rev-vdW-DF2 gives one Mo atom on free-standing monolayer 1H-TaS2 with O in place of one S of the upper face (at the transition state for passing through) a shortest Mo-Ta distance of 2.60 Å and a deformation energy of the sheet of 6.02 eV.